DFT results

rock-salt calcium monosulfide / HSE06@PBE / calculated E_g^dir: 4.417 eV [experiment: smallest direct gap 5.34 eV (NaCl structure, 2 K, at X)]
ordered W0.5Mo0.5N (space group P-3m1) / PET-OMat-S (machine-learned potential) / elastic stiffness c44: 280.0 GPa
beta-tritin tetranitride, -3% (0001) biaxial strain / SCAN / atomic volume: 16.0 Å³ per atom
MgSiO3 (space group R32) / MACE-MPA-0+D3(BJ) (machine-learned potential) / bulk modulus B_0: 215 GPa [experiment: MgSiO3 (perovskite, Pnma): bulk modulus 260 GPa (isothermal, pressure derivative assumed 4.0, static compression)]
ordered Hf0.5Ti0.5O2 (space group I-4m2) / GW (G0W0@PBE) / calculated VBM–CBM gap: 3.87 eV [experiment: Hf0.5Ti0.5O2 (orthorhombic, Pbcn): optical gap 3.42 eV (nanostructure, nanocrystalline sputtered film, allowed indirect transition, optical transmission)]
Cr2MoO9 (space group Cmmm) / CHGNet 0.3.0 (machine-learned potential) (remark: without LO-TO splitting) / ω_max(Γ): 625 cm⁻¹
NbWS2Se2, free-standing 2D crystal / r²SCAN (remark: doubtful) / work function Φ: 5.91 eV
ordered Ba0.5Ca0.5ZrO3 (space group Fm-3m) / rigid-ion Morse (force field) / bulk modulus B_0: 183 GPa